DFT results

Q: What does ωB97M-V//r²SCAN+rVV10 give for the reaction TiCl4 → TiCl3* + Cl* (dissociative adsorption) on bare MgO(100) (1.41 nm² cell) (remark: r2SCAN+rVV10 missed its lab check on barriers; the saddle covers only part of the step)?
A: The activation barrier from the adsorbed state is 1.05 eV and the E$_{TS}$ − E(separated reactants) is -1.36 eV.

Q: What does r²SCAN on HSE06 geometries give for Mn on Al's site in alpha-Al2O3 in R-3c (charge -1, spin 5/2, about C3 symmetry, nucleus: Al with 6 O at 1.81 to 1.98 Å, 3.63 Å from the atom with the most spin, mean of 3 alike)?
A: The aluminum-27 nuclear quadrupole coupling eQV_zz/h is -3.99 MHz and the Voronoi spin population of the atom is 0.002 electrons.

Task: estimate the RPBE on r²SCAN geometries result for Ir migration by the vacancy mechanism in Ti2AlN in P63/mmc (on Al's site, paired with a vacancy of Al) (remark: the same calculation in r2SCAN missed its lab check).
Answer: activation energy of diffusion at a fixed vacancy concentration 0.79 eV

Q: What does transition-state theory on RPBE with r²SCAN+rVV10's prefactor give for a single Cu adatom on Ru(0001) with Au in a quarter of its top layer (remark: not checked against measurements; the added element's arrangement is assumed)?
A: The single-path hopping rate in the most favorable direction at 25 °C is 3.6e+06 s⁻¹, the single-path hopping rate in the most favorable direction at 100 °C is 5.1e+07 s⁻¹, the single-path hopping rate in the most favorable direction at 250 °C is 1e+09 s⁻¹ and the single-path hopping rate in the most favorable direction at 400 °C is 5.4e+09 s⁻¹.